DFT results

B interstitial solute at the (101) TB in MnP-type NiSi, 1 solute atom per 1.01 nm² / RPBE (remark: not checked against measurements) / segregation energy from an interstitial site in bulk NiSi (negative if bound) (most stable site) -1.91 eV